Calculated properties

Within PBE, CrAsTe (Pca2$_{1}$, no. 29) is found to have an atomic volume of 21.7 Å^3/atom.

PtCOCl2 (P-1) was studied in r²SCAN+D4, where its E$_{form}$ equals -0.71 eV per atom.

NaCaV$_{2}$O$_{6}$ (C2/m, no. 12) was studied in r2SCAN (remark: the magnetic order is undecided), where its site magnetic moment (max.) equals 0.40 μ_B, its μ_0M_s equals 0.09 T, its Fermi-level spin polarization magnitude equals 100 % and its energy advantage of parallel spin alignment over the best alternative arrangement equals 0.0 meV per magnetic atom.

LiMn3O2F3 (P-4m2) was studied in r²SCAN+U, where its magnetic moment equals 0.00 μB/atom.

Within HSE06, Na2ZnSe2 (Ibam) is found to have an atomic volume of 24.0 Å^3/atom.

Within PBE, CsGaSe$_{2}$ (I$\bar{4}$2d, no. 122) is found to have an E$_{form}$ of -0.93 eV per atom.

SbAsTe$_{2}$I$_{2}$ (C2/m, no. 12) was studied in r²SCAN+rVV10, where its atomic volume equals 33.8 Å^3/atom.

Within r2SCAN, CeIr$_{4}$B$_{4}$ (P4$_{2}$/n, no. 86) is found to have an E$_{form}$ of -0.63 eV per atom.

B2 TaW was studied in r2SCAN, where its theoretical band-gap energy equals 0.00 eV.

Within r²SCAN+rVV10, LiMnP (P4/nmm, no. 129) is found to have an E$_{form}$ of -0.75 eV per atom.

CsBaCl$_{3}$ (I4/mcm, no. 140) was studied in r²SCAN0, where its theoretical E$_{g}$ (direct) equals 7.30 eV, its calculated density equals 3.12 g cm⁻³ and its energy relative to competing phases equals 55 meV per atom.

Within r2SCAN, Ir$_{2}$CuSn$_{4}$P (I$\bar{4}$2m, no. 121) is found to have a theoretical band-gap energy of 0.00 eV.